First-principles data

Q: What does r2SCAN+SOC give for SnGe (P63mc) (remark: doubtful: it includes the strain energy of another functional's geometry)?
A: The total energy with respect to the Imm2 structure is -24.68 meV/atom.

Task: estimate the GGA-PBE result for BaCaZr2O6 (Cmmm).
Answer: total energy with respect to the Imm2 structure 32.68 meV/atom

Q: What does DFT-LDA give for Mg2CdWTe6 (No. 59) (remark: doubtful: it includes the strain energy of another functional's geometry)?
A: The total energy with respect to the Imm2 structure is -43.49 meV/atom.

Q: What does SevenNet-l3i5 (machine-learned potential) give for CaSrSn2Se6 (P4/mmm)?
A: The total energy with respect to the Imm2 structure is 247.1 meV/atom.

Task: estimate the vdW-DF2 result for ilmenite-type zinc metasilicate (No. 148) (remark: doubtful: it includes the strain energy of another functional's geometry).
Answer: total energy with respect to the Imm2 structure -70.45 meV/atom

Task: estimate the GFN1-xTB (tight binding) result for SnSi2 (P6/mmm) (remark: doubtful: it relaxed to a cell whose proportions differ from the given one's by over 8%).
Answer: total energy with respect to the Imm2 structure 102.4 meV/atom

Task: estimate the PBE+SOC result for wurtzite SiGe (P63mc).
Answer: total energy with respect to the Imm2 structure 19.92 meV/atom